DFT results

r²SCAN predicts that V<sub>2</sub>HfCaO<sub>8</sub> [I-4] has a heat of formation of -3.06 eV atom⁻¹.
r²SCAN predicts that Li<sub>4</sub>C<sub>4</sub>Bi [R-3m] has a calculated density of 3.50 g/cc, an energy relative to competing phases of 71 meV/atom, a crystal binding energy relative to isolated atoms of 4.57 eV atom⁻¹ and an electronic DOS g(E<sub>F</sub>) of 0.12 per eV per atom.
r²SCAN gives YSc7O4 [R3m] a r2SCAN square-wire resistivity ρ (w = 8 nm, T = 300 K) of 149.3 μΩ cm.
the Boltzmann equation for a metal (on r²SCAN's electron-phonon coupling, with PBEsol's spin-orbit correction) gives HfScAs<sub>2</sub> [P4/mmm] (spin-orbit: if heavy) a resistivity due to electron-phonon scattering at 300 K of 21.64 μΩ cm, a phonon-limited resistivity at 300 K along the most conductive direction (r2SCAN, with any spin-orbit correction) of 18.28 μΩ cm, a maximum-to-minimum directional resistivity ratio from r2SCAN with any spin-orbit coupling correction of 1.30, a r2SCAN electron mean free path at 300 K, including any spin-orbit correction of 7.0 nm, a r2SCAN Drude scattering time τ of electrons at 300 K, including any SOC correction of 8.5 fs and a ρ(300 K) for 8 nm × 8 nm wire (r2SCAN, SOC-corrected where applicable) of 26.6 μΩ cm.
r²SCAN predicts that Re<sub>2</sub>VB [Cmcm] has an elastic shear modulus of 184 GPa and a Young's modulus (Y) of 467 GPa.
r²SCAN gives Ga<sub>2</sub>ZnMo [I4/mmm] an intrinsic resistivity at 300 K of 13.4 μΩ cm.
r²SCAN predicts that Zn<sub>5</sub>CuNb<sub>2</sub> [P4/mmm] has a heat of formation of -0.11 eV atom⁻¹.
Boltzmann equation in PET-MAD, on a structure that the potential relaxed and DFT didn't predicts that BiLiKCsO<sub>3</sub> [P2<sub>1</sub>/m] (temperature: 300) has a MLIP-BTE ⟨κ<sub>lat</sub>⟩ at 300 K of 1.13 W m⁻¹ K⁻¹, a highest principal lattice thermal conductivity at 300 K from the Peierls–Boltzmann equation with a machine-learned force field of 1.38 W m⁻¹ K⁻¹, a κ<sub>L</sub> along the lowest-κ direction at 300 K (MLIP, BTE) of 0.85 W m⁻¹ K⁻¹, a κ<sub>L</sub> anisotropy (max/min) at 300 K from the phonon BTE with an ML potential of 1.63, a Tr(κ<sub>L</sub>)/3 of the isotope-pure crystal at 300 K from the phonon Boltzmann equation with an ML interatomic potential of 1.14 W m⁻¹ K⁻¹ and an average phonon linewidth as a percentage of frequency at 300 K from a BTE calculation with a machine learning potential (MLP) of 4.70 %.
r²SCAN gives NaIO3 [Pnma] a calculated density of 4.45 g/cc, an energy relative to competing phases of -95 meV/atom and a crystal binding energy relative to isolated atoms of 3.13 eV atom⁻¹. In experiments on NaIO3 (Pnma), the density is 4.3 g/cm³.
r²SCAN predicts that LaSn6Ru3IrTe6 [R-3] (temperature: 300) has a lattice thermal conductivity along the most conductive direction at 300 K (BTE, r2SCAN) of 0.67 W m⁻¹ K⁻¹, a directionally averaged lattice thermal conductivity κ<sub>l</sub> at 300 K for a monoisotopic composition (Peierls–Boltzmann equation, r2SCAN) of 0.65 W m⁻¹ K⁻¹, a Γ<sub>4ph</sub>/Γ<sub>total</sub> of heat-carrying phonons at 300 K (r2SCAN, BTE) of 21.6 %, a thermal-conductivity-weighted median phonon mean free path at 300 K from r2SCAN BTE calculations of 2.1 nm, a κ<sub>lat</sub> along the a axis at 300 K from the phonon Boltzmann equation in r2SCAN of 0.62 W m⁻¹ K⁻¹ and a lattice thermal conductivity along the b axis at 300 K (BTE, r2SCAN) of 0.62 W m⁻¹ K⁻¹.
r²SCAN gives Pd<sub>2</sub>Si [P-62m] a √⟨v_F²⟩ of 7.44 10⁵ m/s.
GGA-PBEsol predicts that a (111)-oriented cubic SnP surface has a surface energy σ of 0.59 J/m².